DFT results

- bcc Mo(211) surface with randomly deposited F at a coverage of 8.2 atoms/nm² after annealing, ensemble average over 2 supercells, each 146 Å² in surface area: r²SCAN (remark: not checked against measurements) k∥-conserving fraction of electron reflection 0.73, interband reflection fraction for electrons 0.29